We ran WC on tetragonal TiNbCu4Al2 in #123 and found that its theoretical energy band gap is 0.00 eV. When tetragonal Pd8Te in #139 is calculated with GGA-PBEsol, the theoretical energy band gap is 0.00 eV. When monoclinic Sc3ZrRu4 in #12 is calculated with HSE06 hybrid DFT, the theoretical energy band gap is 0.00 eV. When cubic TaFe4Zn in #216 is calculated with SOGGA11, the theoretical energy band gap is 0.00 eV. When orthorhombic barium disilicide is calculated with B3LYP, the theoretical energy band gap is 1.81 eV. Experiment gives it a band gap of 1.3 eV. When trigonal HfZr3S4Se4 in #156 is calculated with HSE06+D3(BJ), the theoretical energy band gap is 1.31 eV. When tetragonal In5GaS8 in #82 is calculated with WC, the theoretical energy band gap is 0.00 eV. When Hf2S in P63/mmc (-2.4% uniaxial strain along [1-100], other dimensions held) is calculated with GGA-PBEsol, the theoretical energy band gap is 0.00 eV.